Within r²SCAN+rVV10, the GaSe monolayer supported on a polar α-In2Se3-like In2Te3 monolayer (2×2 on √3×√3 cells, rotated by 30°, the polar layer strained to fit) (remark: not checked against measurements) is found to have a biaxial strain of the α-In2Se3-type In2Te3 layer of 0.16 %, a magnitude of ΔV across a lone α-In2Se3-type In2Te3 layer on this lattice of 1.003 V and a biaxial strain in the GaSe layer of 0.00 %.
InAs (F-43m) with 6.25% of the As atoms replaced by Sn (1.1×10²¹ cm⁻³) (periodic array of neutral dopants, at the undoped r2SCAN+rVV10 lattice, no spin-orbit coupling) was studied in r²SCAN (remark: the same calculation in HSE06 missed its lab check; the mass is rough, as the band is strongly mixed), where its free-hole optical mass m_opt equals 0.484 m_e and its unscreened plasma frequency equals 1.78 eV.
Within ωB97M-V//ωB97X-D3(BJ), gaseous W(O)Et4 (name: tetraethyloxotungsten) (remark: not checked against measurements) is found to have an IE_v of 8.58 eV, an adiabatic IE with rearrangement upon ionization of 6.88 eV, a vertical EA of 0.76 eV, an electron affinity (adiabatic) of 1.93 eV and a VDE of the anion of 2.15 eV.
Within HSE06 ΔSCF on r²SCAN geometries, Li on Ga's site in zinc-blende GaP (F-43m) (charge -2, atom: P with 3 Ga at 2.31 Å and 1 Li at 2.35 Å, 2.3 Å from the defect) (remark: such values missed their lab check, which had only other elements; one k-point can split like atoms by about 0.3 eV) is found to have a P 2p binding energy shift with respect to the pristine bulk of -1.33 eV.
A pair made of Al-site Ga and Al-site Zn in wurtzite AlN (P63mc) (charge +1, spin 1, about Cs symmetry, nucleus: N with 2 Al at 1.90 Å, 1 Ga at 1.98 Å and 1 Zn at 2.11 Å, 3.25 Å from the atom with the most spin) was studied in HSE, where its ¹⁴N isotropic hyperfine coupling constant equals 7.95 MHz, its dipolar hyperfine coupling T of ¹⁴N (A∥ = A_iso + 2T) equals 13.1 MHz, its e²Qq/h (¹⁴N) equals 4.81 MHz, its EFG asymmetry (V_xx − V_yy)/V_zz equals 0.29, its ∫(ρ↑ − ρ↓) dV over the atom's Voronoi cell equals 0.560 electrons and its atomic s spin population ρ_s (PAW sphere) equals 0.013 electrons.
Within PBEsol on HSE06 geometries, Cd on Si's site in β-Si3N4 (P63/m) (charge -1, spin 1/2, about Cs symmetry, nucleus: N with 3 Si at 1.74 to 1.77 Å, 2.87 Å from the atom with the most spin, mean of 2 alike) is found to have a ¹⁴N isotropic hyperfine coupling constant of 3.08 MHz, a dipolar hyperfine coupling T of ¹⁴N (A∥ = A_iso + 2T) of 4.34 MHz, an e²Qq/h (¹⁴N) of -1.45 MHz and a ∫(ρ↑ − ρ↓) dV over the atom's Voronoi cell of 0.081 electrons.
the reaction Rh(Me-amd)(CO)* → Rh(Me-amd)* + CO* on Si-terminated MnP-type RhSi(011) (axes b < a < c) precovered with 15.2 Si per nm² (1.58 nm² cell, Me-amd: N,N'-dimethylacetamidinate) was studied in harmonic transition-state theory on optB88-vdW//rev-vdW-DF2 (remark: the same calculation in rev-vdW-DF2 missed its lab check on clean surfaces' barriers; the surface itself rearranges; the barrier may be far too high, as the path may not begin at the reactant's lowest pose), where its log10 of the site-normalized backward rate constant in s⁻¹ at unit coverages, 300 °C equals 10.6.
Within r²SCAN, cleavage along a (100) plane doped with Si at Ge sites in cubic Ge (Fd-3m) (1.55 Si per nm² or 1 per 4 primitive cells of the plane, neutral cell, cut between atomic planes 1.42 Å apart) (remark: on a k-mesh that may miss the band edges) is found to have a calculated E_g in the large-separation limit of rigid cleavage of 0.00 eV.